| Formula | Symmetry | Method | Voigt–Reuss–Hill shear modulus [GPa] | Young's modulus E in the Hill approximation [GPa] | Polycrystalline Poisson's ratio ν (Hill average) | Polycrystalline longitudinal elastic wave velocity v_l [km/s] | v_t (polycrystal) [km/s] | Elastic Debye temperature θ_D [K] |
|---|---|---|---|---|---|---|---|---|
| ordered KCl0.75Br0.25 | Pmmm, No. 47 | MACE-MPA-0 (machine-learned potential) | 8.88 | 22.81 | 0.284 | 3.483 | 1.912 | 205.9 |